First-principles data

Within r2SCAN, the perfect screw dislocation in GaAs (F-43m) (Burgers vector 1/2⟨110⟩, line along ⟨110⟩, core structure: glide set, reconstructed with a double period, dipole array with cores 20 Å apart) (remark: not checked against measurements) is found to have a core energy (core radius b) of 0.412 eV/Å, a line energy (core and elastic parts) of 0.800 eV/Å, a prelogarithmic elastic factor of 0.358 eV/Å and an excess volume per unit length of 2.9 Å³/Å.